DFT results

When the band of the symmetric N-H stretch of weakly hydrogen-bonded NH2 bonded to Si (5 modes per cell) at the reacting site before the step N-MoF5* + NH3 → N-MoF4(NH2)* + HF (earlier: MoF6 binds at N-H and loses F as HF; one surface proton had also moved) on NH2/NH-terminated β-Si3N4(0001) (6.0 NH2 nm⁻², 6.0 NH nm⁻²) (1.5 nm² per periodic cell) is calculated with r²SCAN+rVV10 (remark: such values missed their lab check in r2SCAN+rVV10), the intensity-weighted mean harmonic frequency is 3514 cm^-1 and the harmonic wavenumber ν̃ of the deuterated analogue (D instead of H) is 2542 cm^-1.
When the band of the Si-O stretch of OH bonded to Hf and Si (one mode per cell) at the reacting site before the step O-HfCl2(OH)* + H2O → O-HfCl(OH)2* + HCl (earlier: HfCl4 binds at O-H and loses Cl as HCl, then H2O replaces the grafted group's Cl with OH, releasing HCl) on Q³ α-cristobalite SiO2(101) surface (4.9 SiOH nm⁻²) (1.6 nm² per periodic cell) is calculated with rev-vdW-DF2 (remark: such values missed their lab check in r2SCAN+rVV10), the harmonic frequency ω is 812 cm^-1.
We ran r²SCAN+rVV10 on the band of the torsion of CH3 bonded to two Ru (one mode per cell) at the reacting site after the step AlMe3 → AlMe2* + Me* on pristine Ru(0001) (1.0 nm² per periodic cell) (remark: such values missed their lab check in r2SCAN+rVV10; the product may have lower forms) and found that its harmonic frequency ω is 333 cm^-1 and its harmonic wavenumber ν̃ of the deuterated analogue (D instead of H) is 244 cm^-1.
When the band of the symmetric C-H stretch of CH3 bonded to N (2 modes per cell) at the reacting site before the step O-H* + O-SiMe2(NMe2)* → (O)2SiMe2* + HNMe2 (earlier: SiMe2(NMe2)2 binds at O-H and loses NMe2 as HNMe2) on amorphous InGaZnO4 surface carrying 6.9 × 10¹⁴ OH/cm² (1.2 nm² per periodic cell) is calculated with rev-vdW-DF2 (remark: such values missed their lab check in r2SCAN+rVV10; one small patch, and a learned potential made the glass), the intensity-weighted mean harmonic frequency is 2888 cm^-1.